Within PBEsol on r2SCAN+rVV10 geometries, a free-standing (112) slab of tetragonal (P42/nmc) ZrO₂ with 8 cation layers (indexed on a 3.6 × 3.6 × 5.2 Å cell, at +1.5% biaxial strain, bare) (remark: not checked against measurements) is found to have an energy of the equally strained crystal that it was cut from relative to the bulk monoclinic (P21/c) phase without strain of 95.8 meV per cation. a freestanding (111)-oriented cubic Fm-3m HfO₂ thin film with a thickness of 5 cation layers (at +1.5% biaxial strain, bare, held to its symmetry) was studied in LDA on r2SCAN+rVV10 geometries (remark: not checked against measurements), where its energy of the equally strained crystal that it was cut from relative to the bulk monoclinic (P21/c) phase without strain equals 194.8 meV per cation. a free-standing (100) film of 8 cation layers cut from tetragonal (P42/nmc) Hf0.5Zr0.5O2 (indexed on a 3.6 × 3.6 × 5.2 Å cell, Hf and Zr in alternate planes, at +3% biaxial strain, bare) was studied in LDA on r2SCAN+rVV10 geometries (remark: not checked against measurements), where its energy of the equally strained crystal that it was cut from relative to the bulk monoclinic (P21/c) phase without strain equals 166.7 meV per cation.